First-principles data

substitutional defect F_Te in an unsupported GaTe sheet one monolayer thick by rev-vdW-DF2 (remark: a lower bound, as the guest's own compounds aren't counted; not checked against measurements) → ΔE_f, neutral charge state, Ga-rich, F supplied by F2 gas -2.09 eV, ΔE_f, neutral charge state, Te-rich, F supplied by F2 gas -1.52 eV
Pb_Te in free-standing monolayer 2H-MoTe2 by r²SCAN+rVV10 (remark: not checked against measurements) → formation energy when neutral, from fcc Pb and solid Te 2.04 eV
Cd_W in free-standing monolayer 2H-WS2 by r²SCAN+rVV10 (remark: a lower bound, as the guest's own compounds aren't counted; not checked against measurements) → formation energy E_f of the neutral defect in the W-rich limit, relative to hcp Cd 5.69 eV, formation energy E_f of the neutral defect in the S-rich limit, relative to hcp Cd 3.14 eV
Se-for-S substitution in suspended single-layer penta-PdS2 by r²SCAN+rVV10 (remark: a lower bound, as the guest's own compounds aren't counted; not checked against measurements) → neutral defect formation energy under S-rich conditions, with μ_Se referenced to solid Se 0.12 eV, neutral defect formation energy under Pd-rich conditions, with μ_Se referenced to solid Se -0.20 eV